DFT results

a free-standing (101) film of 6 cation layers cut from anatase (I41/amd) TiO2, 2×1 cell, bare, doped with 2 Dy for Ti and 1 O vacancy per 39 Å² cell, dopants in the second cation layer by one-shot HSE06 on r2SCAN+rVV10 orbitals and geometries (remark: not checked against measurements) -> solution energy (taking up bixbyite Dy2O3 and giving off rutile TiO2) 0.901 eV per Dy
one Ar atom on free-standing graphene with a divacancy whose 4 rim atoms each carry one H, physically adsorbed by r2SCAN+rVV10 -> perpendicular distance to the sheet mid-plane 2.82 Å, distance to the centre of the defect measured parallel to the sheet 1.91 Å, Bader charge q on the Ar atom 0.00 e, distance d(Ar–C) from the guest Ar to the sheet's closest C 3.48 Å, distance d(Ar–H) from the guest Ar to the sheet's closest H 3.17 Å, max. atomic displacement (sheet) 0.01 Å